First-principles data

Within r²SCAN+rVV10, NaRuCl6 in R-3m is found to have an electron DOS effective mass of 4.3 m0, a conduction band effective density of states Nc at 300 K of 2.2e+20 cm⁻³, a separation between the lowest conduction band and the next one of the same spin of 0.07 eV, a hole eff. mass of 3.6 m0, a DOS effective mass m*_DOS (holes) of 3.0 m0 and an effective valence band density of states (300 K) of 1.3e+20 cm⁻³.